Crystal	Symmetry	Theory	Energy of mixing from In2PAs and Al2PAs in the R3m structure [meV/atom]
Al₃InP₂As₂	Pm	GFN1-xTB (tight binding)	-151.9